Computed values

Compound & Symmetry & Method & Result \\
\hline
Fr$_2$LiCmBr$_6$ & Fm-3m & r²SCAN+rVV10 & E$_{VBM}$ − E$_{VBM}$(opposite spin) 0.14 eV; onset of opposite-spin states above the bottom of the conduction band 0.96 eV \\
Er3 Pt4 & R-3 & r2SCAN & spectral width of the hyperbolic regime 0.00 eV; average interband contribution to Im(ε) in the 800–2500 nm range 44 \\